First-principles data

formula	space group	system	theory	remark	result
EuZnSbF	P4/nmm	-	HSE06	-	maximum site-projected spin moment 6.862 μ_B
VAl2B2O7	R32	-	r2SCAN	-	maximum site-projected spin moment 2.453 μ_B
Ruddlesden-Popper Ba2ZrO4	-	barium-site hafnium (Hf_Ba), 1 of 10 replaced	BLYP	-	maximum site-projected spin moment 0.005 μ_B
Sr3ScFe2O9	P-3m1	-	HISS	-	maximum site-projected spin moment 3.403 μ_B
SmSF (100) surface	P4/nmm	film thickness 3.9 Å	r2SCAN	-	maximum site-projected spin moment 5.073 μ_B
Cs2H2SSe	P1	neutral missing hydrogen atom (v_H) (next to 1 S), supercell of 36 atoms	DD-r2SCANH	doubtful: differences from other cells or methods may come from unequal k-meshes, smearings or other settings	maximum site-projected spin moment 0.883 μ_B
LiTl2TiCl6 (10-10) surface	P-3m1	film thickness 17.8 Å	r2SCAN	-	maximum site-projected spin moment 0.850 μ_B
Ba3Ru2NiO9	P-3m1	-	r2SCAN-L	not the ground state	maximum site-projected spin moment 1.905 μ_B
delafossite AgInO2	R-3m	Sb substituting for Ag, 1 in 7	rev-vdW-DF2	doubtful: differences from other cells or methods may come from unequal k-meshes, smearings or other settings	maximum site-projected spin moment 0.426 μ_B
Pr2O2Te	I4/mmm	-	PBEsol	-	maximum site-projected spin moment 1.883 μ_B
RbK2Mn2F7	I4/mmm	-	r2SCAN+rVV10	not the ground state	maximum site-projected spin moment 4.394 μ_B
YOCl	R-3m	chlorine-site tellurium (Te_Cl), 1 of 8 replaced	DD-RSH-CAM	doubtful: differences from other cells or methods may come from unequal k-meshes, smearings or other settings	maximum site-projected spin moment 0.638 μ_B
ZrMoO4	I41/amd	-	r2SCAN+rVV10	-	maximum site-projected spin moment 1.437 μ_B
Mg2NiO3	P-3m1	(11-20) surface, 4.5 Å film	PBEsol+SOC	-	maximum site-projected spin moment 1.172 μ_B; maximum magnitude of the site-projected orbital moment 0.164 μ_B
PbMn2I6	C2/m	two-dimensional structure, thickness 1 layer	r2SCAN+rVV10	-	maximum site-projected spin moment 4.647 μ_B
IrCo3Ni2	P3m1	(11-20) surface, 5.1 Å film	HSE06	doubtful: the run may have ended in a false, metastable or unconverged electronic or spin state	maximum site-projected spin moment 2.209 μ_B